First-principles data

Within HSE06 hybrid DFT, ZrNF in P4/nmm (remark: doubtful: it includes the strain energy of another functional's geometry) is found to have an energy relative to the F-43m ordering of -154.1 meV atom⁻¹.